Computed values

Within DFT-PBEsol, wurtzite TeZn is found to have a bulk modulus of 52 GPa. Experimentally, TeZn (cubic ZnS type, F-43m) has a bulk modulus of 51 GPa (mean cation polyhedral modulus, equals crystal's by symmetry).
B<sub>3</sub>InSb<sub>4</sub> (space group Pmm2, #25) was studied in PET-OMAD-S (machine-learned potential), where its bulk modulus equals 80 GPa.
ordered Cd<sub>0.5</sub>Hg<sub>0.5</sub>S<sub>0.5</sub>Te<sub>0.5</sub> (space group P3m1, #156) was studied in SevenNet-0+D3(BJ) (machine-learned potential), where its bulk modulus equals 43 GPa.
ordered MgS<sub>0.8</sub>Se<sub>0.2</sub> (space group I4/mmm, #139) was studied in SevenNet-0 (machine-learned potential), where its bulk modulus equals 70 GPa.
NbO<sub>6</sub>Sr<sub>2</sub>Zr (space group P4/mmm, #123) was studied in MACE-MPA-0 (machine-learned potential), where its bulk modulus equals 159 GPa.
Within DFT-PBEsol, Mg<sub>3</sub>OSn (space group Pm-3m, #221) is found to have a bulk modulus of 75 GPa.
InGaSe2 (space group P-6m2) was studied in PET-OMAD-S+D3(BJ) (machine-learned potential), where its bulk modulus equals 36 GPa.
Within DFT (LDA), Fe (space group Fm-3m, #225) is found to have a bulk modulus of 345 GPa. When Fe (bcc, Im-3m) is measured, the bulk modulus is 173 GPa.
Within GFN1-xTB (tight binding), ordered AlP<sub>0.5</sub>As<sub>0.5</sub> (space group Cm, #8) is found to have a bulk modulus of 69 GPa.
Within DFT-PBE, ordered GeS<sub>0.5</sub>Se<sub>0.5</sub> (space group R-3m, #166) is found to have a bulk modulus of 62 GPa.
Within PET-OMat-S (machine-learned potential), Pd2Si (space group Fm-3m) is found to have a bulk modulus of 157 GPa.
ST12 C was studied in DFT-r2SCAN, where its bulk modulus equals 412 GPa. Experiment gives C (diamond, Fd-3m) a bulk modulus of 444.8 GPa (single crystal, 298 K, from measured c11 and c12, Brillouin scattering).